Calculated properties

B3LYP-D4/C-PCM with no outer waters predicts that [Cu(HO2)(H2O2)(O2)(H2O)] in water (square planar, triplet, ligand bound by 2 O and 1 OH, protonated at O ×2 and coordinated O; ligand, in any protonation state: peroxide) (remark: a ligand is largely a radical, so the oxidation state is only formal) has a distance from the copper center to the ligand's closest coordinating oxygen of 1.910 angstrom, a longest bond length from Cu to the ligand's O of 2.004 angstrom, a bond length from Cu to the ligand's OH of 2.094 Å and a d(Cu–OH2) of 1.995 angstrom.